Calculated properties

Task: estimate the DFT-LDA result for ZnMn$_{2}$Se$_{4}$ (Fd$\bar{3}$m).
Answer: net spin moment 1.0 Bohr magnetons per atom

Task: estimate the HSE result for KLaFeTaO$_{6}$ (P4mm) (at the lattice parameters of KLaAlTaO$_{6}$).
Answer: net spin moment 0.5 Bohr magnetons per atom

Task: estimate the DFT-LDA result for NiCu$_{3}$ (Pm$\bar{3}$m) (at the lattice parameters of PtCu$_{3}$).
Answer: net spin moment 0.0 Bohr magnetons per atom

Task: estimate the HSEsol result for silver chromium disulfide (R3m) (biaxially strained by +1% in the (0001) plane).
Answer: net spin moment 0.8 Bohr magnetons per atom

Task: estimate the GGA-PBEsol result for Nb$_{3}$VO$_{8}$ (Cmmm) (-1% uniaxial deformation along [010]) (remark: not the ground state).
Answer: net spin moment 0.3 Bohr magnetons per atom

Q: What does GGA-PBE give for Ru$_{2}$Co (P$\bar{6}$2m) (at the lattice parameters of Ru$_{2}$Pt)?
A: The net spin moment is 0.5 Bohr magnetons per atom.

Q: What does GGA-PBE give for HfNbTi$_{2}$O$_{8}$ (Cmm2)?
A: The net spin moment is 0.1 Bohr magnetons per atom.

Q: What does SCAN give for VTiO$_{3}$ (Pm$\bar{3}$m) (under 4 GPa pressure)?
A: The net spin moment is 0.6 Bohr magnetons per atom.